{"formula": "monoclinic HfO2", "sg": "No. 14", "case": "B_i, charge -2, spin 1/2, about C1 symmetry, nucleus: Hf with 7 O at 2.12 to 2.34 Å and 1 B at 2.26 Å, 2.26 Å from the atom with the most spin", "xc": "HSE06", "remark": "hardly checked against measurements for such a metal; this charge is never the stable one; the orbital term is left out, and may be large; the isotropic part lacks core polarization", "isotropic component of the ¹⁷⁷Hf hyperfine tensor [MHz]": 11.5, "b(¹⁷⁷Hf) in A∥ = a + 2b [MHz]": 2.62}